Simulation summary

Formula; Symmetry; System; Functional; Density of states within about 0.2 eV of the Fermi level [states/eV per atom]
Co6NiTi5; Immm; (001)-oriented surface, 11.8 Å slab; DFT-HSE06; 0.516